DFT results

SrGa2Te4 (Cccm)
functional: r2SCAN+rVV10
density: 5.33 g/cm³
energy above competing phases: -20 meV/atom
cohesive energy: 3.45 eV/atom